gaseous MoCp(CO)2(NO), name: dicarbonyl(cyclopentadienyl)(nitrosyl)molybdenum | binary-encounter-Bethe (BEB) theory on Hartree-Fock orbitals with an ωB97M-V threshold (remark: not checked against measurements; its ionization threshold is unsure; Hartree-Fock's electronic state may differ from DFT's) | peak total electron-impact ionization cross section: 23.3 Å² | electron energy at the peak of the ionization cross section: 82 eV
amorphous InGaZnO4 of low density (4.75 g/cm³), In atom (neighbours O at 1.97, 2.03, 2.08 and 2.22 Å; nearest metal Zn at 2.90 Å; 2.39 Å from the defect) at an O vacancy holding two H (charge +1; as two H on metals; the missing O was bonded to 2 In and 1 Ga; nearest metals Ga at 1.7 Å, In at 2.0 Å, In at 2.4 Å, Ga at 3.3 Å and Zn at 3.9 Å) | DFT-r2SCAN (remark: a learned potential made the glass; the structure isn't a minimum in HSE06; this method's Ga and In couplings were 30 to 70% too small in two measured radicals; the isotropic part lacks core polarization; this form is never the stable one in HSE06) | isotropic ¹¹⁵In hyperfine coupling: -41.9 MHz | principal ¹¹⁵In hyperfine value (smallest in size): -40.2 MHz | principal ¹¹⁵In hyperfine value (middle in size): -41.0 MHz | principal ¹¹⁵In hyperfine value (largest in size): -44.6 MHz
an isolated pair of neutral Br and Re atoms, lowest electronic state found, relative to the separate atoms | scalar-relativistic MP2 (remark: not checked against measurements; lacks spin-orbit coupling, which matters here) | interaction energy (1.1 Å apart): 134.7 eV | interaction energy (1.2 Å apart): 85.43 eV | interaction energy (1.3 Å apart): 54.29 eV | interaction energy (1.4 Å apart): 34.36 eV | interaction energy (1.5 Å apart): 21.52 eV | interaction energy (1.6 Å apart): 12.91 eV
gas-phase dissociation GaMe2(SiCl3)⁺ → GaMe2⁺ + SiCl3 | ωB97M-V//ωB97X-D3(BJ) (remark: not checked against measurements) | dissociation energy at 0 K: 0.52 eV
a-SiO2 with a surface OH coverage of 4.1 per nm², reaction O-H* + HBpin → O-B(pin)* + H2 (HBpin = pinacolborane), surface cell area 1.45 nm², p = 10 Pa | transition-state theory on ωB97M-V//r²SCAN+rVV10 (remark: not checked against measurements; one patch of a glass that a learned potential made; the slab has a lower form) | log10 of the rate constant of desorption of the gaseous product in s⁻¹ (250 °C): 12.9
hexagonal Ti [P6_3/mmc], O hopping between interstitial positions, highest-D direction, near-isotropic, exposed to H2O and H2 each at 1 bar, Henrian behavior and no compound precipitation assumed | PBEsol + harmonic transition-state theory on rescaled r²SCAN geometries and vibrations (remark: the same calculation in r2SCAN missed its lab check on diffusivities; beyond the dilute limit, so only a formal value) | log10 of the permeability in atoms/(m s) (100 °C): 36.5 | log10 of the permeability in atoms/(m s) (400 °C): 29.4 | log10 of the permeability in atoms/(m s) (800 °C): 26.2
baddeleyite-type HfO2, H_i-v_Hf pair, charge -3, atom: O with 1 H at 0.99 Å and 2 Hf at 2.07 to 2.15 Å, 1.0 Å from the defect | r²SCAN ΔSCF (remark: such values missed their lab check) | core-level O 1s binding-energy shift (relative to the same site in the perfect crystal): 0.51 eV | core-level O 1s binding-energy shift (relative to the mean over O's sites in the perfect crystal): 0.27 eV | initial-state part of the O 1s shift (relative to the same site in the perfect crystal): -0.14 eV | final-state (screening) part of the O 1s shift (relative to the same site in the perfect crystal): 0.65 eV
gas-phase dissociative electron attachment e⁻ + NHSiMe3 → SiMe3⁻ + NH, parent molecule: trimethylsilylaminyl radical | PBE0-D3(BJ)//ωB97X-D3(BJ) (remark: not checked against measurements) | thermochemical threshold energy at 0 K: 3.10 eV
gas-phase dissociative electron attachment e⁻ + AlMe(hfac) → AlMe + hfac⁻, hfac: hexafluoroacetylacetonato | r²SCAN-D4//ωB97X-D3(BJ) (remark: not checked against measurements) | thermochemical threshold energy at 0 K: 1.47 eV
gaseous C6HF5, name: pentafluorobenzene | binary-encounter-Bethe (BEB) theory on Hartree-Fock orbitals with an ωB97M-V threshold (remark: not checked against measurements) | electron energy at the peak of the ionization cross section: 106 eV
isolated neutral Sn–Au diatomic system, lowest state found, classical two-body scattering using the repulsive portion of V(R), COM collision energy | scalar-relativistic ωB97M-V (remark: not checked against measurements) | momentum-transfer cross section (at 100 eV): 5.77 Å² | momentum-transfer cross section (at 300 eV): 3.82 Å² | momentum-transfer cross section (at 1000 eV): 2.20 Å² | momentum-transfer cross section (at 3000 eV): 1.24 Å²
Ni_5/NiAl(110) (clean surface), most stable structure that is 3D or stands on the surface | r²SCAN+rVV10 (remark: the program warned about an electronic state) | shortest Ni-Ni distance within the cluster: 2.27 Å | shortest distance to a surface Al atom: 2.31 Å | net Hirshfeld spin moment on the cluster: 4.2 μB | adhesion energy against the free cluster frozen in this shape (positive if bound): 9.02 eV
amorphous In-Zn-O with In:Zn = 1:1, O atom (of a hydroxyl; neighbours In at 2.12 Å (which has 5 O), In at 2.16 Å (5 O), Zn at 2.46 Å (5 O); H at 1.040 Å; 1.04 Å from the defect) at interstitial H (charge +1; as a hydroxyl; nearest metals Zn at 2.4 Å, In at 2.5 Å, Zn at 2.6 Å, In at 2.7 Å and Zn at 2.7 Å) | HSE06 ΔSCF on r²SCAN geometries (remark: a learned potential made the glass; includes a lasting rearrangement of the glass; without the cell's charged background, about 0.2 eV higher per unit of positive charge) | core-level O 1s binding-energy shift (relative to its element's mean in the defect-free film): 0.71 eV
N on O's site in amorphous In-Zn oxide (In:Zn = 1:5), at an O site originally bonded to Zn at 1.90 Å, Zn at 1.91 Å, Zn at 1.92 Å, In at 2.30 Å | DFT-r2SCAN (remark: a learned potential made the glass; not checked against measurements, and a related check on crystals missed; a single hole may be bound too weakly; one site in one model; may include the glass's own relaxation) | transition level below conduction band (0/-1): 0.38 eV | transition level above valence band (0/-1): 0.54 eV
bulk PbF2 [Fm-3m], etch reaction PbF2(s) + CH3OH(g) → PbF(OCH3)(g) + HF(g) | HSE06-D3(BJ)//r²SCAN+rVV10 (remark: only r2SCAN+rVV10 has a lab check's verdict) | overall reaction energy per atom removed: 2.89 eV
hydroxyl-covered α-Al2O3(0001) surface bearing 15.3 bridging OH groups nm⁻², reaction O-AlMe2* + O → O-AlMe(CH2)* + OH (hydrogen abstraction by a radical; following O-H* + AlMe3 → O-AlMe2* + CH4; the grafted Al is bonded to one O and one OH of the surface), 1.37 nm² surface cell | RPBE//r²SCAN+rVV10 (remark: not checked against measurements; its electronic state is in doubt) | reaction energy (from the separated reactants to the adsorbed products, before desorption): -0.53 eV | desorption energy of the gaseous product: 0.21 eV